r2SCAN predicts that Mn2FeIr9 (space group P4/mmm) has an electronic density of states N(E_F) with SO coupling of 0.80 per eV per atom and a binding energy per atom relative to free atoms (SOC included) of 5.91 eV atom⁻¹.